DFT results

gaseous Te(NHMe)2, name: bis(methylamido)tellurium; CCSD(T)//ωB97X-D3(BJ) (remark: not checked against measurements); IP_vert: 8.09 eV; ionization energy (adiabatic): 7.45 eV; adiabatic EA: 0.23 eV; vertical detachment energy of the anion: 1.36 eV
gaseous Ru(CO)3(PMe3), name: tricarbonyl(trimethylphosphine)ruthenium; B2GP-PLYP-D3(BJ)//ωB97X-D3(BJ) (remark: not checked against measurements); IP_vert: 7.73 eV; ionization energy (adiabatic): 6.91 eV; EA (vertical): 0.73 eV; adiabatic EA: 1.34 eV; vertical detachment energy of the anion: 2.13 eV
gaseous Co(O)H, name: hydridooxocobalt; PBE0-D3(BJ)//ωB97X-D3(BJ) (remark: not checked against measurements); IP_vert: 10.75 eV; ionization energy (adiabatic, cation rearranged): 6.54 eV; EA (vertical): 2.17 eV; adiabatic EA: 2.18 eV; vertical detachment energy of the anion: 2.24 eV
gaseous RuF3(OH), name: trifluoro(hydroxo)ruthenium; ωB97M-V//ωB97X-D3(BJ) (remark: not checked against measurements; a ground state's spin is unsure; spin-contaminated); IP_vert: 11.86 eV
gaseous SnH3Me, name: trihydrido(methyl)tin; r²SCAN-D4//ωB97X-D3(BJ) (remark: not checked against measurements); IP_vert: 10.41 eV; ionization energy (adiabatic): 9.32 eV
gaseous SnF4(NCMe), name: (acetonitrile)tetrafluorotin; r²SCAN-D4//ωB97X-D3(BJ) (remark: not checked against measurements); IP_vert: 12.03 eV; ionization energy (adiabatic, cation rearranged): 10.63 eV; EA (vertical): 0.43 eV; electron affinity (adiabatic, anion in loosely held pieces): 2.32 eV; VDE of the anionic complex of weakly interacting fragments: 4.49 eV
gaseous Al(OH)2, name: dihydroxoaluminium; r²SCAN-D4//ωB97X-D3(BJ) (remark: not checked against measurements); IP_vert: 8.27 eV; EA (vertical): 0.96 eV; adiabatic EA: 1.22 eV; vertical detachment energy of the anion: 1.58 eV
gaseous Nb(OMe)3, name: trimethoxoniobium; ωB97M-V//ωB97X-D3(BJ) (remark: not checked against measurements); IP_vert: 5.89 eV; ionization energy (adiabatic): 5.80 eV; adiabatic EA: 0.01 eV; vertical detachment energy of the anion: 0.40 eV
gaseous OsH2, name: osmium dihydride; PBE0-D3(BJ)//ωB97X-D3(BJ) (remark: not checked against measurements); IP_vert: 8.35 eV; ionization energy (adiabatic): 8.34 eV; EA (vertical): 0.72 eV; adiabatic EA: 1.24 eV; vertical detachment energy of the anion: 2.02 eV
gaseous YH(vinyl)2, name: hydridodivinylyttrium; B2GP-PLYP-D3(BJ)//ωB97X-D3(BJ) (remark: not checked against measurements); IP_vert: 8.83 eV; ionization energy (adiabatic, cation rearranged): 5.50 eV; EA (vertical): 0.22 eV; adiabatic EA: 0.50 eV; vertical detachment energy of the anion: 0.69 eV
gaseous Ir(O2CH)2, name: bis(formato)iridium; CCSD(T)//ωB97X-D3(BJ) (remark: not checked against measurements); IP_vert: 8.85 eV; ionization energy (adiabatic): 8.77 eV; EA (vertical): 1.49 eV
gaseous ZnF(NH2), name: amidofluorozinc; CCSD(T)//ωB97X-D3(BJ) (remark: not checked against measurements); IP_vert: 10.06 eV; ionization energy (adiabatic): 9.61 eV; adiabatic EA: 0.20 eV; vertical detachment energy of the anion: 1.34 eV
gaseous c-C4H2F6, name: 1,1,2,2,3,3-hexafluorocyclobutane; ωB97M-V//ωB97X-D3(BJ) (remark: probably too low, as the hole spreads too widely); IP_vert: 11.90 eV
gaseous BMe2(PH3), name: dimethyl(phosphine)boron; ωB97M-V//ωB97X-D3(BJ) (remark: not checked against measurements); IP_vert: 5.94 eV; ionization energy (adiabatic): 5.46 eV; adiabatic EA: 0.43 eV; vertical detachment energy of the anion: 2.31 eV
gaseous TiBr2, name: titanium dibromide; r²SCAN-D4//ωB97X-D3(BJ); IP_vert: 8.15 eV
gaseous SiBr, name: bromosilylidyne radical; r²SCAN-D4//ωB97X-D3(BJ) (remark: not checked against measurements); IP_vert: 7.52 eV; EA (vertical): 1.30 eV; adiabatic EA: 1.47 eV; vertical detachment energy of the anion: 1.62 eV
gaseous AlH(OtBu), name: (tert-butoxo)hydridoaluminium; CCSD(T)//ωB97X-D3(BJ) (remark: not checked against measurements); IP_vert: 7.41 eV; ionization energy (adiabatic, cation rearranged): 6.61 eV; EA (vertical): 0.79 eV; adiabatic EA: 1.20 eV; vertical detachment energy of the anion: 1.55 eV
gaseous SnMe(NMe2)3, name: tris(dimethylamido)(methyl)tin; B2GP-PLYP-D3(BJ)//ωB97X-D3(BJ) (remark: not checked against measurements); IP_vert: 7.31 eV; ionization energy (adiabatic): 6.98 eV; adiabatic EA: 0.01 eV; vertical detachment energy of the anion: 1.42 eV
gaseous BMe2(OtBu), name: (tert-butoxy)dimethylborane; B2GP-PLYP-D3(BJ)//ωB97X-D3(BJ) (remark: not checked against measurements); IP_vert: 9.89 eV; ionization energy (adiabatic): 9.09 eV
gaseous CoCp(PH3), name: (cyclopentadienyl)(phosphine)cobalt; r²SCAN-D4//ωB97X-D3(BJ) (remark: not checked against measurements); IP_vert: 6.61 eV; ionization energy (adiabatic): 6.50 eV; adiabatic EA: 0.36 eV; vertical detachment energy of the anion: 0.65 eV
gaseous RhBr3, name: rhodium tribromide; CCSD(T)//ωB97X-D3(BJ) (remark: not checked against measurements; a ground state's spin is unsure); IP_vert: 9.39 eV; adiabatic EA: 4.04 eV
gaseous Ge(vinyl)4, name: tetravinylgermane; PBE0-D3(BJ)//ωB97X-D3(BJ) (remark: not checked against measurements); IP_vert: 9.11 eV; ionization energy (adiabatic, cation rearranged): 7.71 eV
gaseous Rh(MeCp)(CO)2, name: dicarbonyl(methylcyclopentadienyl)rhodium; PBE0-D3(BJ)//ωB97X-D3(BJ) (remark: not checked against measurements); IP_vert: 7.47 eV; ionization energy (adiabatic): 7.17 eV; adiabatic EA: 0.54 eV; vertical detachment energy of the anion: 1.30 eV
gaseous InMe(OMe), name: methoxo(methyl)indium; ωB97M-V//ωB97X-D3(BJ) (remark: not checked against measurements); IP_vert: 7.56 eV; ionization energy (adiabatic): 6.57 eV; EA (vertical): 1.36 eV; adiabatic EA: 1.74 eV; vertical detachment energy of the anion: 2.04 eV
gaseous CFBrI2, name: bromofluorodiiodomethane; ωB97M-V//ωB97X-D3(BJ); IP_vert: 9.50 eV
gaseous W(CO)5(PH3), name: pentacarbonyl(phosphine)tungsten; r²SCAN-D4//ωB97X-D3(BJ) (remark: not checked against measurements); IP_vert: 8.12 eV; ionization energy (adiabatic): 8.07 eV; EA (vertical): 0.52 eV
gaseous Mo(CO)2(NH3), name: amminedicarbonylmolybdenum; CCSD(T)//ωB97X-D3(BJ) (remark: not checked against measurements; a ground state's spin is unsure); IP_vert: 6.78 eV; ionization energy (adiabatic): 6.45 eV; EA (vertical): 0.71 eV; adiabatic EA: 0.81 eV
gaseous CaH2, name: calcium dihydride; CCSD(T)//ωB97X-D3(BJ) (remark: not checked against measurements); IP_vert: 8.19 eV; ionization energy (adiabatic, cation rearranged): 5.89 eV; EA (vertical): 0.12 eV; adiabatic EA: 0.58 eV; vertical detachment energy of the anion: 0.76 eV
gaseous Ru(CO)3(NMe3), name: tricarbonyl(trimethylamine)ruthenium; r²SCAN-D4//ωB97X-D3(BJ) (remark: not checked against measurements); IP_vert: 7.54 eV; ionization energy (adiabatic): 6.83 eV; EA (vertical): 0.50 eV; adiabatic EA: 0.87 eV; vertical detachment energy of the anion: 1.45 eV
gaseous SnH2, name: tin dihydride; B2GP-PLYP-D3(BJ)//ωB97X-D3(BJ) (remark: not checked against measurements); IP_vert: 8.96 eV; AIE (cation is a loosely bound fragment complex): 7.62 eV; EA (vertical): 1.08 eV; adiabatic EA: 1.11 eV; vertical detachment energy of the anion: 1.10 eV
gaseous PHCl, name: chlorohydridophosphorus; ωB97M-V//ωB97X-D3(BJ) (remark: not checked against measurements); IP_vert: 9.09 eV; ionization energy (adiabatic): 8.96 eV; EA (vertical): 1.30 eV; adiabatic EA: 1.46 eV; vertical detachment energy of the anion: 1.58 eV
gaseous ReO3, name: rhenium trioxide; PBE0-D3(BJ)//ωB97X-D3(BJ); IP_vert: 11.28 eV